DFT results

## Sb-doped SiGe (F-43m, 2.2×10²⁰ cm⁻³, 0.926% of Si sites substituted), chemically ordered alloy, periodic neutral impurities, r2SCAN lattice of the undoped host, spin-orbit coupling neglected
TASK on r2SCAN geometries results
remark: not checked against measurements
ε$_{F}$ − ε$_{c}$ for rigid undoped-host bands at matched electron concentration: 0.104 eV
N(E$_{F}$) of the undoped host with rigid bands filled to the same electron concentration: 3.1e+21 per eV per cm³

## InGaZnO$_{4}$:Nb (R3m, 25% substitution on the Zn site, [Nb] = 3.1×10²¹ cm⁻³), ordered uncharged dopants in a crystal with separate gallium and zinc layers, r2SCAN-optimized lattice of the undoped material, spin-orbit effects ignored
r2SCAN results
remark: not checked against measurements
electron Fermi energy referenced to the conduction band edge: 1.934 eV

## P42/mnm SnO$_{2}$ with [Cl_O] = 1.7×10²¹ cm⁻³ (3.12% of O sites), periodic neutral dopants on C$_{2v}$ sites, pristine r2SCAN cell, no SOC
HSE06 on r2SCAN geometries results
remark: not checked against measurements; another form is close in energy, and other methods may prefer it
ε$_{F}$ − ε$_{c}$ for rigid undoped-host bands at matched electron concentration: 1.620 eV
N(E$_{F}$) of the undoped host with rigid bands filled to the same electron concentration: 2.1e+21 per eV per cm³

## InGaZnO$_{4}$:Ti (R3m, 11.1% substitution on the Ga site, [Ti] = 1.4×10²¹ cm⁻³), ordered uncharged dopants in a crystal with separate gallium and zinc layers, r2SCAN-optimized lattice of the undoped material, spin-orbit effects ignored
r2SCAN results
remark: not checked against measurements
E$_{F}$ relative to the CB edge (undoped host, equal number of excess electrons, jellium countercharge): 1.344 eV

## C2/m β-Ga$_{2}$O$_{3}$ with 8.33% Ge-for-Ga substitution (3.2×10²¹ dopants per cm³), r2SCAN cell dimensions of the dopant-free crystal, periodic neutral dopants on 4-coordinate sites with O ligands, local point group m, spin-orbit effects excluded
HSE06 on r2SCAN geometries results
remark: not checked against measurements; another form is close in energy, and other methods may prefer it
E$_{F}$ relative to the CB edge (undoped host, equal number of excess electrons, jellium countercharge): 2.039 eV

## R3m InGaZnO$_{4}$ with Zr substituted for 6.25% of the Ga atoms (7.7×10²⁰ cm⁻³), ordered uncharged dopants in a crystal with separate gallium and zinc layers, r2SCAN-optimized lattice of the undoped material, spin-orbit effects ignored
TASK on r2SCAN geometries results
remark: not checked against measurements
E$_{F}$ relative to the CB edge (undoped host, equal number of excess electrons, jellium countercharge): 0.925 eV

## 4H-SiC (P63mc) with As on 2.08% of the C sites (1.0×10²¹ cm⁻³), periodic array of neutral dopants, site beside 4 Si (hexagonal), at the undoped r2SCAN lattice, site symmetry 3m, no spin-orbit coupling
TASK on r2SCAN geometries results
remark: not checked against measurements; another form is close in energy, and other methods may prefer it
E$_{F}$ relative to the CB edge (undoped host, equal number of excess electrons, jellium countercharge): 0.382 eV

## In2O3 (Ia-3) with Ge on 3.12% of the In sites (9.5×10²⁰ cm⁻³), periodic array of neutral dopants, site beside 6 O, at the undoped r2SCAN lattice, site symmetry -3, no spin-orbit coupling
HSE06 on r2SCAN geometries results
remark: not checked against measurements; another form is close in energy, and other methods may prefer it
electron Fermi energy referenced to the conduction band edge: 1.222 eV

## Br-doped ZnO (P63mc, 6.25% of O sites substituted, 2.6×10²¹ cm⁻³), periodic dopants in the neutral charge state, lattice vectors of the r2SCAN-relaxed undoped host, spin-orbit effects omitted
LAK on r2SCAN geometries results
remark: not checked against measurements
ε$_{F}$ − ε$_{c}$ for rigid undoped-host bands at matched electron concentration: 1.737 eV
N(E$_{F}$) of the undoped host with rigid bands filled to the same electron concentration: 3.3e+21 per eV per cm³

## 4H-SiC (P63mc) with Sb on 1.56% of the C sites (7.6×10²⁰ cm⁻³), periodic array of neutral dopants, site beside 4 Si (hexagonal), at the undoped r2SCAN lattice, site symmetry 3m, no spin-orbit coupling
r2SCAN results
remark: not checked against measurements; another form is close in energy, and other methods may prefer it; the Fermi level is uncertain
electron Fermi energy referenced to the conduction band edge: 0.301 eV

## Hf-doped ZnO (P63mc, 6.25% of Zn sites substituted, 2.6×10²¹ cm⁻³), periodic dopants in the neutral charge state, lattice vectors of the r2SCAN-relaxed undoped host, spin-orbit effects omitted
TASK on r2SCAN geometries results
remark: not checked against measurements
electron Fermi energy referenced to the conduction band edge: 2.331 eV

## GaN (P63mc) with Se on 1.39% of the N sites (6.1×10²⁰ cm⁻³), periodic array of neutral dopants, at the undoped r2SCAN lattice, no spin-orbit coupling
TASK on r2SCAN geometries results
remark: not checked against measurements
E$_{F}$ relative to the CB edge (undoped host, equal number of excess electrons, jellium countercharge): 0.947 eV

## ZnO (space group P6_3mc) doped with 8.8×10²⁰ cm⁻³ of Sb replacing 2.08% of the Zn atoms, non-SOC calculation, ordered array of charge-neutral dopants, undoped r2SCAN cell parameters, dopant point group 3m
LAK on r2SCAN geometries results
remark: not checked against measurements; another form is close in energy, and other methods may prefer it
ε$_{F}$ − ε$_{c}$ for rigid undoped-host bands at matched electron concentration: 1.024 eV
N(E$_{F}$) of the undoped host with rigid bands filled to the same electron concentration: 1.7e+21 per eV per cm³

## R3m InGaZnO$_{4}$ with Ti substituted for 6.25% of the Ga atoms (7.7×10²⁰ cm⁻³), ordered uncharged dopants in a crystal with separate gallium and zinc layers, r2SCAN-optimized lattice of the undoped material, spin-orbit effects ignored
r2SCAN results
remark: not checked against measurements
electron Fermi energy referenced to the conduction band edge: 0.965 eV

## Si (Fd-3m) with As on 1.85% of the Si sites (9.2×10²⁰ cm⁻³), periodic array of neutral dopants, at the undoped r2SCAN lattice, no spin-orbit coupling
r2SCAN results
remark: not checked against measurements
E$_{F}$ relative to the CB edge (undoped host, equal number of excess electrons, jellium countercharge): 0.260 eV

## heavily doped β-Ga$_{2}$O$_{3}$ (C2/m) in which Hf occupies 2.5% of the Ga positions (N_Hf = 9.5×10²⁰ cm⁻³), neutral dopant in a periodic supercell, site coordinated by 6 O, undoped r2SCAN lattice parameters, without SOC
r2SCAN results
remark: not checked against measurements
ε$_{F}$ − ε$_{c}$ for rigid undoped-host bands at matched electron concentration: 1.043 eV
N(E$_{F}$) of the undoped host with rigid bands filled to the same electron concentration: 1.7e+21 per eV per cm³